First-principles data

With DD-PBE0, we obtain for one N atom replacing one O atom in a-InGaZnO4 at a reduced density of 5.53 g/cm³ (E_F − E_CBM = 0, vs. ½N2 and ½O2) (remark: a learned potential made the glass; not checked against measurements, and a related check on crystals missed) a σ of the defect formation energy E^f over all sampled sites for q = +1 of 0.52 eV and a σ of the defect formation energy E^f over all sampled sites for q = -1 of 0.19 eV.